Simulation summary

HSE06 ΔSCF on r2SCAN+rVV10 geometries predicts that a C atom (in C4H13N2Si; bonded to 3 H and N; one of 4 alike) of the adsorbed product of the step O-H* + SiH(NMe2)3 → O-SiH(NMe2)2* + HNMe2 on amorphous SiO<sub>2</sub> surface at a coverage of 4.1 OH per nm² (surface coverage 0.69 nm⁻²) (remark: not checked against measurements; one small patch, and a learned potential made the glass; the surface is metastable, as it has a lower form; the product may have lower forms) has a core-level C 1s binding-energy shift (relative to C bonded to 3 H and N in gaseous SiH(NMe2)3) of 0.17 eV.

PBEsol ΔSCF on r2SCAN+rVV10 geometries predicts that a C atom (bonded to 3 H and N; one of 8 alike) of intact adsorbed Mo(NMe2)4 on amorphous HfO<sub>2</sub> surface at a coverage of 6.7 OH per nm² (surface coverage 0.84 nm⁻²) (remark: not checked against measurements; one small patch, and a learned potential made the glass; a lower magnetic state wasn't used; at best metastable, as a reacted form is lower) has a core-level C 1s binding-energy shift (relative to C bonded to 3 H and N in gaseous Mo(NMe2)4) of -0.63 eV.